[r²SCAN+rVV10] Au monomer at a close-packed step on Cu(100): adsorption energy difference between the foot of the step and the terrace (step minus terrace, negative if the step is favored) = -0.365 eV
[r²SCAN+rVV10] single adatom of Ru at a step of type A (square microfacet) on Ru(0001), its edge row having Cu in every third site (remark: the slab's magnetism may be an artefact; the added element's arrangement is assumed): adsorption energy difference between the foot of the step and the terrace (step minus terrace, negative if the step is favored) = -1.076 eV
[GGA-PBEsol] one adsorbed Al atom at an A-type step (square, {100}-like step face) on Al(111): adsorption energy difference between the foot of the step and the terrace (step minus terrace, negative if the step is favored) = -0.760 eV
[r²SCAN+rVV10] Ag monomer at a close-packed step on Mo(110) (remark: the slab's magnetism may be an artefact): adsorption energy difference between the foot of the step and the terrace (step minus terrace, negative if the step is favored) = -0.467 eV